Simulation summary

formula	system	functional	remark	result
amorphous Al2O3 with 7.2 OH per nm²	reaction C4H12NOSi* + H* → C4H13NOSi at a full inhibitor layer of bis(dimethylamino)dimethylsilane (bound by SiMe2(NMe2)2 + H* → SiC4H12N* + C2H7N; 1.8 per nm²), 1.11 nm² cell	r2SCAN+rVV10	one patch of a glass that a learned potential made; the slab has a lower form	H-O distance at the transition state (a bond that the reaction forms) 1.15 Å; O-H distance at the transition state (a bond that the reaction breaks) 1.28 Å; O-Al distance at the transition state (a bond that the reaction breaks) 1.99 Å; lower bound on the transition state's imaginary frequency 668 cm-1; zero-point correction to the activation barrier -0.12 eV
methylated amorphous SiO2 as a model for SiOCH, with 2.8 Si–CH3 nm⁻² and 1.4 OH nm⁻²	reaction PH3 → PH2* + H* (with the H going to the surface's O, opening one of the surface's Si-O bonds), surface cell area 1.45 nm²	r2SCAN+rVV10	one patch of a glass that a learned potential made; the slab may have a lower form	H-O distance at the transition state (a bond that the reaction forms) 1.05 Å; P-Si distance at the transition state (a bond that the reaction forms) 2.70 Å; P-H distance at the transition state (a bond that the reaction breaks) 1.93 Å; O-Si distance at the transition state (a bond that the reaction breaks) 1.87 Å; lower bound on the transition state's imaginary frequency 256 cm-1
amorphous HfO2 with 6.7 OH per nm²	reaction OH* + MeSH → SMe* + H2O (MeSH = methanethiol), 1.19 nm² cell	r2SCAN+rVV10	an unconfirmed saddle; one patch of a glass that a learned potential made; the saddle may be that of another motion	H-O distance at the transition state (a bond that the reaction forms) 1.10 Å; Hf-S distance at the transition state (a bond that the reaction forms) 2.72 Å; S-H distance at the transition state (a bond that the reaction breaks) 1.81 Å; lower bound on the transition state's imaginary frequency 73 cm-1